CdHg3MgSe5 (C222) by HSE06 → theoretical band gap E_g 0.81 eV
BiInCuAu₃ (P3m1, #156) by M06-SX → D(E) averaged from about 0.2 eV below to about 0.2 eV above E_F 0.288 states/eV per atom
MgCdAgInS4 (Cm), +3.6% shear strain between [001] and [010] by HSEsol → theoretical direct band gap 1.423 eV, optical transition energy (median) 6.854 eV
Ag₁₄RhCo (Cmmm, #65) by PBEsol → magnetic moment 0.10 Bohr magnetons per atom
PbSn₃ (I4̄2d, #122) by HSE06 → theoretical band gap E_g 0.00 eV
HfSnPt2S8 (C2/c) by PET-OMAD-S+D3(BJ) (machine-learned potential) → VRH shear modulus G 28.54 GPa, E_VRH 71.34 GPa, highest phonon frequency at q = 0 for the cell used in the calculation 344.0 cm⁻¹, relative energy taking the C2/m atomic ordering with 67% unlike-species pairs as zero -7.192 meV per atom, Poisson's ratio (Hill) 0.250, longitudinal sound speed in the polycrystalline material 3.582 km/s
Ga₅As₂Bi₃ (I4̄m2, #119) by PET-MAD-S 1.6 (machine-learned potential) (remark: without LO-TO splitting) → highest-frequency Γ mode without LO–TO splitting 244 cm⁻¹
V4ZnAlC2 (P-6m2), +1% uniaxial strain along [1-100] by OFR2 → D(E) averaged from about 0.2 eV below to about 0.2 eV above E_F 0.597 states/eV per atom